Computed values

At the r2SCAN+rVV10 level, a single Ag adatom at an A step (with a square microfacet) of Cu(111) shows a distance to the closest Cu atom at the foot of the step of 2.59 angstrom, a net Bader charge at the bottom of the step of -0.02 e and a size of the Hirshfeld local spin moment at the step foot of 0.00 Bohr magnetons.